Computed values

r²SCAN+rVV10 predicts that a film of cubic Au(100) on cubic NiO(100) has a shortest interatomic distance across the interface of 2.59 Å and an interface dipole of 1.09 eV.
r²SCAN+rVV10 gives a film of orthorhombic PtSi(100) on rhombohedral Te$_4$O$_9$(0001) a shortest interatomic distance across the interface of 1.62 Å and an interface dipole of 0.142 eV.
r²SCAN+rVV10 predicts that a film of orthorhombic Ni$_2$Si(100) on orthorhombic Ta$_3$I$_7$(001) has a shortest interatomic distance across the interface of 2.45 Å and an interface dipole of -0.276 eV.
r²SCAN+rVV10 gives a film of orthorhombic NiSi(001) on tetragonal HgCdTe$_2$(001) [zincblende (100)], coincidence cell 2 a shortest interatomic distance across the interface of 2.49 Å and an interface dipole of 0.426 eV.
r²SCAN+rVV10 gives Fm-3m HoAs(100) on R-3c CaCO3(10-14) a shortest interatomic distance across the interface of 2.35 Å and an interface dipole of 0.889 eV.
r²SCAN+rVV10 predicts that a film of cubic Pt(100) on orthorhombic SiB$_3$(100) has a shortest interatomic distance across the interface of 2.11 Å and an interface dipole of 0.515 eV.
r²SCAN+rVV10 predicts that a film of tetragonal MoSi$_2$(001) on rhombohedral AgScO$_2$(01-12), coincidence cell 2 has a shortest interatomic distance across the interface of 1.66 Å and an interface dipole of 1.01 eV.
r²SCAN+rVV10 gives a film of cubic Ta(111) on rhombohedral GaGeTe(0001) a shortest interatomic distance across the interface of 2.75 Å and an interface dipole of -0.652 eV.
r²SCAN+rVV10 predicts that a film of tetragonal Na$_2$HgO$_2$(001) on cubic In$_2$O$_3$(100) has a shortest interatomic distance across the interface of 2.14 Å.
r²SCAN+rVV10 gives a film of cubic Nb(111) on triclinic In$_4$Sn$_3$O$_{12}$(001) a shortest interatomic distance across the interface of 2.01 Å and an interface dipole of -0.786 eV.
r²SCAN+rVV10 gives I-42d CuAlTe2(110) on P3221 SiO2(01-11) a shortest interatomic distance across the interface of 1.72 Å.
r²SCAN+rVV10 gives a film of cubic Pt(110) on cubic SrTiO$_3$(110), coincidence cell 2 a shortest interatomic distance across the interface of 1.98 Å and an interface dipole of 0.770 eV.